r²SCAN+D3(BJ)+SOC gives C<sub>3</sub>Ge<sub>4</sub>Si<sub>5</sub> (No. 156) a density of states within about 0.4 eV of the Fermi level of 0.136 states/eV per atom.
r2SCAN predicts that Mg<sub>2</sub>AgAuO<sub>4</sub> (magnesium silver gold oxide) (No. 65) has a density of states within about 0.4 eV of the Fermi level of 0.292 states/eV per atom, a shear modulus (Hill average) of 57.54 GPa, a Young's modulus (Hill average) of 152.4 GPa, a Poisson's ratio (Hill average) of 0.325, a longitudinal speed of sound in a polycrystal of 5.496 km/s and a transverse speed of sound in a polycrystal of 2.801 km/s.
SCAN+rVV10 predicts that a neutral rhodium-on-silicon antisite defect (Rh<sub>Si</sub>) in ZrRh<sub>5</sub>Si (zirconium rhodium silicide) (No. 123) (28-atom supercell) has a density of states within about 0.4 eV of the Fermi level of 0.902 states/eV per atom.
rMS-RPBEl predicts that the Y-Ru-Ir-Ga compound Y<sub>2</sub>RuIr<sub>3</sub>Ga<sub>4</sub> (No. 115) has a density of states within about 0.4 eV of the Fermi level of 0.486 states/eV per atom.
r²SCAN+SOC predicts that magnesium incorporated on the silver sublattice (Mg<sub>Ag</sub>) in Mo-Pd-Ag compound MoPd<sub>9</sub>Ag<sub>2</sub> (No. 123) (1-in-4 replacement) has a density of states within about 0.4 eV of the Fermi level of 0.882 states/eV per atom.
OFR2 predicts that FeCo2SiGe (Pmma) has a density of states within about 0.4 eV of the Fermi level of 0.742 states/eV per atom, a spin polarisation near the Fermi level of -23.02 % and a largest spin moment on one atom of 2.214 μB.
PBEsol gives the Ca-Mg-Ga compound Ca<sub>2</sub>Mg<sub>3</sub>Ga (No. 166) a density of states within about 0.4 eV of the Fermi level of 0.630 states/eV per atom, a shear modulus (Hill average) of 22.60 GPa, a Young's modulus (Hill average) of 55.85 GPa, an elastic constant C11 of 65.29 GPa, an elastic constant C12 of 20.64 GPa and an elastic constant C13 of 18.11 GPa.
rMGGAC gives tin incorporated on the selenium sublattice (Sn<sub>Se</sub>) in sudovikovite (PtSe<sub>2</sub>) (1-in-18 replacement) a density of states within about 0.4 eV of the Fermi level of 0.102 states/eV per atom.